With r²SCAN, we obtain for Ir3FeY2P4 [P-4m2] a magnetic moment per atom of 0.00 μ_B/atom.
Calculations on TaMgF6 [C2/m] with r²SCAN yield a magnetic moment per atom of 0.12 μ_B/atom.
Calculations on GaPd14V [P4/mmm] with r²SCAN yield a magnetic moment per atom of 0.05 μ_B/atom.
Calculations on Pmnb lithium manganese silicate with r2SCAN+U yield a magnetic moment per atom of 0.00 μ_B/atom.
Calculations on matlockite-type europium oxychloride with r²SCAN yield a magnetic moment per atom of 2.00 μ_B/atom.
With r²SCAN, we obtain for ScCoC [P42/mmc] a magnetic moment per atom of 0.00 μ_B/atom.
Calculations on TiCr [P63/mmc] with r²SCAN yield a magnetic moment per atom of 0.00 μ_B/atom.
Calculations on YMnRuC2 [I-4m2] with r²SCAN yield a magnetic moment per atom of 0.48 μ_B/atom.
Calculations on EuZn11 [I41/amd] with r²SCAN yield a magnetic moment per atom of 0.00 μ_B/atom.
With r²SCAN, we obtain for AgPdF6 [P-1] a magnetic moment per atom of 0.12 μ_B/atom.
Calculations on AlFe3V2 [P4/mmm] with r²SCAN yield a magnetic moment per atom of 0.00 μ_B/atom.
Calculations on Al2MgY4 [R-3m] with r²SCAN yield a magnetic moment per atom of 0.00 μ_B/atom.